Simulation summary

Crystal & Symmetry & Functional & Remark & ΔE$_f$ [eV atom⁻¹] \\
\hline
SrW2Se6 & C2/m & PBEsol & - & -0.58 \\
NTi$_6$Y$_2$ & #164 & PET-OMAD-S (machine-learned potential) & - & -0.32 \\
HfLi$_2$S$_2$Se & #12 & PBEsol & - & -1.38 \\
MgO$_4$V$_2$ & #160 & HSE06 & not the ground state; doubtful: it includes the strain energy of another functional's geometry & -2.81 \\
ordered V$_3$Al$_{0.5}$Ga$_{0.5}$ & #38 & r2SCAN & - & -0.22 \\
Au$_2$LaPbZn & #129 & r2SCAN & - & -0.57 \\
Ag$_4$Cu$_5$ & #139 & LDA & doubtful: it includes the strain energy of another functional's geometry & 0.07 \\
InLa$_4$Zn$_2$ & #166 & SG4 & - & -0.23 \\
BrH$_4$K$_5$ & #166 & vdW-DF & - & -0.74 \\
CoFeNi$_{10}$Pd$_4$ & #12 & PBEsol & - & 0.06 \\
AlBiSe & #36 & PET-OMat-S (machine-learned potential) & - & -0.38 \\
HfO$_3$Zn & #161 & vdW-DF & - & -3.02 \\